DFT results

Calculations on the initial uptake of tetrakis(dimethylamido)molybdenum after the inhibitor acetylacetone (enol) (100 Pa; a full layer wherever it stays) on adsorbate-free TiN(100) paired with non-crystalline SiO2 bearing 4.1 OH per square nanometre (precursor pressure of 10 Pa) with transition-state theory on rev-vdW-DF2//r2SCAN+rVV10 (no better than guessing on published processes) (remark: this method missed its lab check on sticking probabilities; first steps on ideal surfaces, not a film's selectivity; one patch of a glass that a learned potential made; the slab has a lower form; this approach missed its lab check on selectivity; uptake on SiO2 may be too high; uptake on TiN(100) may be too low) yield a log₁₀ of the uptake selectivity ratio, TiN(100) over SiO2, at 150 °C of -48.2, a log₁₀ of the uptake selectivity ratio, TiN(100) over SiO2, at 250 °C of -41.0 and a log₁₀ of the uptake selectivity ratio, TiN(100) over SiO2, at 350 °C of -36.1.